Simulation summary

Compound  Symmetry  Case  Functional  Work function [eV]
monoclinic TaWSi4(100) surface  C2/m  8.0-Å-thick slab  r²SCAN  4.34
1T-PtSe2  P-3m1  free-standing 2D crystal, 4L  rev-vdW-DF2  5.01